First-principles data

With DFT-r2SCAN, we obtain for the $\mathrm{H_{i}}$-$\mathrm{O_{i}}$ complex in cubic yttria (Ia-3, #206) (charge state +1) (remark: such values missed their lab check, which had only other elements) an Y 3d initial-state CLS (binding-energy scale, perfect-crystal reference) of one atom at a distance of 1.0 Å from the defect centre of 0.49 eV, an Y 3d initial-state CLS (binding-energy scale, perfect-crystal reference) of one atom at a distance of 2.9 Å from the defect centre of 0.54 eV, an Y 3d initial-state CLS (binding-energy scale, perfect-crystal reference) of one atom at a distance of 3.3 Å from the defect centre of 0.20 eV, an Y 3d initial-state CLS (binding-energy scale, perfect-crystal reference) of one atom at a distance of 3.4 Å from the defect centre of 0.03 eV, an Y 3d initial-state CLS (binding-energy scale, perfect-crystal reference) of one atom at a distance of 3.7 Å from the defect centre of 0.39 eV and an Y 3d initial-state CLS (binding-energy scale, perfect-crystal reference) of one atom at a distance of 3.8 Å from the defect centre of 0.36 eV.